Calculated properties

At the r²SCAN level, RhCo7 (Fm-3m) (on the lattice of RhCu7) shows a frequency of the lowest Γ-point optical mode (negative values denote imaginary frequencies) of 118.0 cm⁻¹.
According to SevenNet-0 (machine-learned potential), tetragonal FeRu₃Al₄ (P4/mmm) (on the lattice of FeNi3Al4) has a frequency of the lowest Γ-point optical mode (negative values denote imaginary frequencies) of 92.77 cm⁻¹.